DFT results

According to HISS, an As$_{2}$PtRb$_{2}$(100) slab (space group Cmcm) (13.2 Å thick) has an electron affinity of 1.8 eV.

At the DFT (PBEsol) level, Ti5In4Al (space group P4/mmm) shows a volume of 18 Å³/atom.

At the DFT (r2SCAN) level, Pd3AuIn (space group Cmcm) shows a density of states within about 0.2 eV of the Fermi level of 0.410 states/eV per atom.

At the DFT (LDA) level, HfS$_{3}$SeZr (space group Cm) shows a calculated band gap of 0.5 eV.